First-principles data

Crystal  System  Functional  Smallest Wiberg index between tungsten and a coordinated carboxyl oxygen  Highest Wiberg bond index for coordination of the ligand's carboxyl oxygen to tungsten  W–O(oxo) WBI
WO2(C3H2O4)2²⁻ ion in water solution  distorted octahedral, singlet, ligand bound by 4 carboxyl O; ligand, in any protonation state: malonate  ωB97M-V/SMD//B3LYP-D4 with no outer waters  0.34  0.57  1.66